Computed values

We ran SCAN+rVV10 on HfZr$_{3}$Nb$_{2}$N$_{6}$ (P$\bar{6}$m2) and found that its volume is 11 Å³/atom.
When Cd4ZnSeTe4 (I-4m2) (-2.25% biaxial strain in the (001) plane) is calculated with r²SCAN, the volume is 32 Å³/atom.
We ran GGA-PBEsol on CuCo$_{5}$ (P$\bar{6}$2m) and found that its volume is 11 Å³/atom.
When Ca$_{2}$CdI$_{6}$ (P$\bar{3}$1m) is calculated with HSE06+D3, the volume is 41 Å³/atom.
When Cs$_{2}$PbBr$_{6}$ (Fm$\bar{3}$m) is calculated with HSE, the volume is 39 Å³/atom.
When MgZnCd2Te3Se (Cm) is calculated with GGA-PBEsol, the volume is 31 Å³/atom.
When Ag$_{2}$PbZrS$_{2}$Se$_{2}$ (C2) is calculated with PET-MAD-S 1.6 (machine-learned potential), the volume is 26 Å³/atom.
When HfV$_{3}$C$_{2}$N$_{2}$ (P3m1) is calculated with GGA-PBEsol, the volume is 10 Å³/atom.
When AlGa$_{3}$Sb$_{2}$Bi$_{2}$ (Fmm2) is calculated with MS0, the volume is 31 Å³/atom.
When AlBAs$_{2}$ (R3m) (under 15 GPa pressure) is calculated with r2SCAN+D3(BJ), the volume is 16 Å³/atom.
We ran GAM on ZnHg$_{3}$S$_{3}$Se (R3m) and found that its volume is 27 Å³/atom.
When Sc$_{2}$InAlN$_{4}$ (R$\bar{3}$m) (-0.75% (0001) biaxial strain) is calculated with PET-OMAD-S (machine-learned potential), the volume is 11 Å³/atom.